First-principles data

Calculations on substitutional Pt on the Si site in 4H-carborundum (4H polytype, hexagonal (h) Si site, charge +2) with r2SCAN + T-matrix (remark: not checked against measurements; the defect's scattering is probably a little low; a weak resonance can come from the cell's size) yield a resonant phonon-scattering frequency of 3.4 THz.
Calculations on a near-interface Si dangling bond with three Si back-bonds at Al2O3/Si(001) (0.9 Å into the Si from interface 1, the upper (001) face of Si against Al2O3, total charge 0, reaction: Si-H + H′2 → Si-H′ + HH′) with r2SCAN + transition-state theory with a kT/h prefactor (remark: one path at one site in one model; more than one step, with one saddle converged; the same calculation in HSE06 missed its lab check) yield a log10 of the zero-point-corrected forward rate per second (at 125 °C) of -6.9, a log10 of the zero-point-corrected forward rate per second (at 400 °C) of 1.4, a log10 of the zero-point-corrected reverse rate per second (at 125 °C) of -7.0 and a log10 of the zero-point-corrected reverse rate per second (at 400 °C) of 1.4.
With RPBE//r2SCAN+rVV10, we obtain for the reaction O-Hf(C5H5)(NMe2)2* + H2O + H2O → O-Hf(C5H5)(NMe2)(OH)* + HNMe2 + H2O (co-reactant's ligand exchange; following O-H* + HfCp(NMe2)3 → O-Hf(C5H5)(NMe2)2* + HNMe2; the grafted Hf is bonded to one O of the surface) on SiO2(101) surface (α-cristobalite) bearing 4.9 OH/nm² as single silanols (1.63 nm² cell) (remark: r2SCAN+rVV10 missed its lab check on barriers) an activation barrier (from the adsorbed state) of 0.07 eV, a transition-state energy (relative to the separated reactants) of 0.65 eV, a reverse barrier (from the adsorbed products) of 0.93 eV and an overall barrier (largest rise from any state to a later one, desorption included) of 0.65 eV.
Calculations on substitutional As on the N site complexed with a missing Ga atom in wurtzite gallium(III) nitride (P63mc, no. 186) (net spin 1 μB at charge 0 and 0 μB at charge -1) with HISS (remark: the same atoms are lower as another defect; it has rearranged away from the named sites; one charge is never the lowest (negative U); this method missed its lab check) yield a transition level above valence band (0/-1) of 3.16 eV and a transition level below conduction band (0/-1) of 0.90 eV.
Calculations on Ta in place of Hf paired with N in place of O at the 180° domain wall on (010) in polar orthorhombic (Pca21) Hf0.5Zr0.5O2 (with the tetragonal pattern reversed and the polar layers in register, which is locally Pbca, cations ordered in planes that alternate along c, charge 0, defect at (0, 0, 0) and (0.25, -0.25, 0.25) of the non-polar parent's cell, 3-fold O site, one defect per 53 Å² of wall) with r2SCAN+rVV10 (remark: not checked against measurements) yield a binding energy to the wall (positive if they attract) of 0.083 eV and a size of its energy difference between the two domains of 0.000 eV.
With ωB97M-V//ωB97X-D3(BJ), we obtain for gaseous HfCl2(OiPr)⁻ (anion of: dichloro(isopropoxo)hafnium) a ground-state spin multiplicity of 1.
With B2GP-PLYP-D3(BJ)//ωB97X-D3(BJ), we obtain for the gas-phase dissociative electron attachment e⁻ + Co(CO)(NO)(NCMe) → Co(CO)(NO)⁻ + MeCN (NCMe: acetonitrile) (remark: not checked against measurements) a thermochemical threshold energy at 0 K of -0.13 eV.
Calculations on MoOF4/Mo(111) with optB88-vdW//rev-vdW-DF2 (remark: the same calculation in rev-vdW-DF2 missed its lab check on binding energies; some starts fell apart, so it may be short-lived) yield a harmonic free energy of adsorption at 10 Pa (200 °C) of -3.34 eV, a harmonic free energy of adsorption at 10 Pa (300 °C) of -3.07 eV and a harmonic free energy of adsorption at 10 Pa (400 °C) of -2.79 eV.
Calculations on the asymmetric 48.9° grain boundary (1 -4 0)/(-10 -2 7) (Σ51) in fcc Rh with PBEsol (remark: not checked against measurements) yield a grain boundary energy of 1.81 J/m².
With PBEsol ΔSCF on r2SCAN+rVV10 geometries, we obtain for a C atom (in C6H15NSi; bonded to H, N and 2 C; one of 2 alike) of reacted SiH3(NiPr2) (split into C6H15NSi (on Al and Ru) and 2 × H (on Ru)) on clean (110) surface of RuAl (coverage 1.00 per nm²) (remark: its lab check passed, but had no case like this; other products may be lower) a core-level C 1s binding energy (from the Fermi level, calibrated to one measured line) of 285.62 eV.
With transition-state theory on r2SCAN+rVV10, we obtain for the reaction Si-O + H2O → Si-OH + H-O of one molecule with one Si-O bond in a-ZrSiO4 (at one 1.64 Å bond picked as typical, with the attacked Si bonded to 4 O, and the leaving O to 1 Si and 2 Zr at angles of 113° and 132° to the bond) (remark: not checked against measurements; a learned potential made the glass; other bonds change too; may be several orders of magnitude too high; the search is unsure in glasses with a metal; the highest of 3 saddles; the H passes by way of another atom; includes the molecule's move from another atom, where it may react more easily; a higher saddle may lie on the way; no tunnelling or back reaction) a log10 of the rate constant in s⁻¹ (once the molecule is beside the bond, 25 °C) of -21.2.
With PBE0-D3(BJ)//ωB97X-D3(BJ), we obtain for dissociative electron attachment to gas-phase TiOI yielding TiI⁻ + O (remark: not checked against measurements) a thermochemical threshold energy at 0 K of 5.71 eV.
With BEEF-vdW on rescaled rev-vdW-DF2 geometries, we obtain for O in place of one Si atom 3.1 Å below the Ni-terminated δ-Ni2Si(100) surface (axes b < a < c, O relaxes off the site) (remark: the same calculation in rev-vdW-DF2 missed its lab check on pure metals) a segregation energy (from the like site 3.5 Å deep, negative if this site is favored) of -0.14 eV.
Calculations on CHCO(a) → CH(a) + CO(a) on the ruthenium (10-11) surface with rev-vdW-DF2 (remark: this method missed its lab check) yield an activation barrier from the adsorbed reactant of 0.44 eV.
Calculations on an O atom (bonded to 2 In and 1 Ga at 1.88 to 2.15 Å) (the higher in coupling of 2 such) in amorphous In-Ga-Zn-O (In:Ga:Zn = 3:1:1) (defect-free, quenched sample 4) with LAK on r2SCAN geometries (remark: such values missed their lab check; a learned potential made the glass) yield a quadrupole coupling C_Q of ¹⁷O of 3.13 MHz.
Calculations on the etch step (*Ge)3GeH + NH3(g) → (*Ge)2GeH(NH2) + *GeH (NH3 breaking the Ge-Ge back bond) on Ge(111) with a monolayer of H (one on each outermost Ge atom) (1.25 nm² cell) with r2SCAN+rVV10 yield a zero-point correction to the activation barrier (from the adsorbed state) of -0.11 eV, a zero-point correction to the transition-state energy (relative to the separated reactants) of -0.08 eV, a zero-point correction to the adsorption energy before reaction of 0.03 eV and a zero-point correction to the reaction energy (from the separated reactants to the product) of -0.03 eV.